First-principles data

Compound	Symmetry	Method	m_e* [mₑ]
trigonal GaIO₆Sn	P312	LDA	0.35
tetragonal AlInSe₄Sr	P4/nbm	TASK	0.28
orthorhombic Ga₂InN₆Sc₃	Pmmm	r2SCAN	0.22
rhombohedral AlAsPY	R3m	r2SCAN	1.46